Calculated properties

We ran r2SCAN on hexagonal Pd-Al compound Pd5Al (P-62m) and found that its volume-normalized absorption cross section of a small nanosphere in water (400–700 nm) is 18 μm²/μm³ and its volume-normalized absorption cross section of a small nanosphere in water (700–1350 nm) is 4.1 μm²/μm³.
We ran r2SCAN on monoclinic O12Te3TiTl2 (C2) and found that its electron effective mass me* at 20° from a is 0.60 m₀ and its effective mass of electrons in the plane perpendicular to that direction is 0.70 m₀.